According to r2SCAN, the defect complex of Al_Si with off-centre O_Ni in NiSi in Pnma, no. 62 (MnP-type host, 96 lattice sites per supercell, solutes separated by 4.46 Å and their sites by 3.75 Å, no host atom adjacent to both, O next to 3 Si atoms) has a change in relaxation volume upon pair formation of -0.2 Å³, a greatest distance moved by a host atom of 0.31 angstrom, a q<sub>Bader</sub>(Al) of 1.93 e, a d<sub>min</sub>(Al-Ni) of 2.39 angstrom, a displacement of Al from the ideal lattice site of 0.10 angstrom and a q<sub>Bader</sub>(O) of -1.73 e.

At the r2SCAN+rVV10 level, MeOH adsorbed on bare Ge(100), with buckled dimers (p(2×2)) (adsorbed as the whole molecule, 0.78 per square nanometre) shows a deformation energy of the surface of 0.06 eV, a ΔE<sub>def</sub> of the adsorbate of 0.02 eV, an adsorbate-surface interaction energy E<sub>int</sub> at the adsorbed geometry of -0.97 eV, a nonlocal correlation contribution to the adsorption energy (dispersion) of -0.19 eV, a ΔZPE of adsorption of 0.06 eV and a highest harmonic vibrational frequency of the adsorbate of 3693 cm^-1.

According to r2SCAN-D4/SMD//B3LYP-D4 with no outer waters, the aqueous conversion of [Ce(C3H2O4)(OH)(H2O)6] (dodecahedral, doublet, ligand bound by 1 carboxyl O) to [Ce(C3H2O4)(OH)(H2O)3] (octahedral, doublet, ligand bound by 2 carboxyl O) (balanced by liquid water; ligand, in any protonation state: malonate) (remark: not checked against measurements; Ce's f orbital was held fixed, which can move it by several kJ/mol) has a standard free energy change ΔG° at 25 °C of -5.4 kJ/mol.

According to PBE0-D3(BJ)//ωB97X-D3(BJ), the gas-phase dissociative electron attachment e⁻ + HfCpCl2 → HfCpCl + Cl⁻ (remark: not checked against measurements; a ground state's spin is unsure) has a 0 K thermochemical limit for the reaction of 1.72 eV.